Calculated properties

r2SCAN molecular dynamics run on Si(100)-(2×1) with Br-saturated dimers (1 Br on each dimer Si), one impact of a neutral 15 eV Ar atom, incident along the normal, aimed at a point 0.1 Å from the highest atom, which is Br, on a line that passes 0.10 Å from Br 2.1 Å above the top and 0.70 Å from Si at the top, slab at 0 K, depths below the host's highest atom, negative above it (remark: one trajectory, not a mean) finished: projectile KE after 1.3 fs = 15.01 eV, projectile KE after 8.9 fs = 14.98 eV, projectile KE after 16.6 fs = 14.38 eV, projectile KE after 24.8 fs = 9.89 eV, projectile KE after 33 fs = 0.80 eV, projectile KE after 48.1 fs = 2.60 eV
r2SCAN molecular dynamics run on clean Pt(111), one impact of a neutral 14.3 eV Xe atom, angle to normal: 45°, impact parameters: 1.84 Å and 1.91 Å (two top-layer Pt atoms), slab temperature: 0 K, depth origin: topmost host atom, positive downward (remark: one trajectory, not a mean) finished: projectile KE after 251.2 fs = 7.02 eV
r2SCAN molecular dynamics run on clean W(100), one impact of a neutral 15 eV He atom, perpendicular impact on a slab at 0 K, lateral offsets of 0.46 Å from an uppermost W and 1.80 Å from W lying 1.5 Å below the top, depth positive below the highest host atom (remark: one trajectory, not a mean) finished: projectile KE after 0.5 fs = 14.97 eV, projectile KE after 2.9 fs = 14.91 eV, projectile KE after 5.3 fs = 14.76 eV, projectile KE after 7.8 fs = 13.54 eV, projectile KE after 10.5 fs = 2.17 eV, projectile KE after 11.9 fs = 6.52 eV
r2SCAN molecular dynamics run on (0001) face of graphite, one impact of a neutral 5 eV Ar atom, angle to normal: 60°, impact parameters: 1.74 Å and 1.03 Å (two top-layer C atoms), slab temperature: 0 K, depth origin: topmost host atom, positive downward (remark: the total energy wasn't well conserved; one trajectory, not a mean) finished: projectile KE after 1.3 fs = 5.03 eV, projectile KE after 15.6 fs = 5.00 eV, projectile KE after 28.6 fs = 4.89 eV, projectile KE after 41.6 fs = 4.50 eV, projectile KE after 57.2 fs = 3.79 eV, projectile KE after 72.8 fs = 3.54 eV
r2SCAN molecular dynamics run on amorphous SiO2 with 4.1 Si-CH3 per nm², one impact of a neutral 25 eV Ar atom, incident along the normal, aimed at a point 0.1 Å from the highest Si atom, on a line that passes 1.28 Å from H 1.7 Å above the top and 1.40 Å from C 0.8 Å above the top, slab at 0 K, depths below the host's highest atom, negative above it (remark: the total energy wasn't well conserved; one trajectory, not a mean; a learned potential made the glass) finished: projectile KE after 1.2 fs = 25.01 eV, projectile KE after 7.1 fs = 24.94 eV, projectile KE after 13 fs = 24.37 eV, projectile KE after 19.1 fs = 22.29 eV, projectile KE after 25.5 fs = 18.36 eV, projectile KE after 34.3 fs = 7.98 eV
r2SCAN molecular dynamics run on pristine monoclinic HfO2(-111), one impact of a neutral 25 eV Ar atom, incident along the normal, aimed at a point 0.1 Å from the highest Hf atom, on a line that passes 1.69 Å from O at the top and 0.10 Å from Hf 0.9 Å below the top, slab at 0 K, depths below the host's highest atom, negative above it (remark: one trajectory, not a mean) finished: projectile KE after 1.2 fs = 25.02 eV, projectile KE after 7.1 fs = 25.04 eV, projectile KE after 13 fs = 24.95 eV, projectile KE after 19 fs = 24.02 eV, projectile KE after 25.2 fs = 16.48 eV, projectile KE after 31.1 fs = 0.38 eV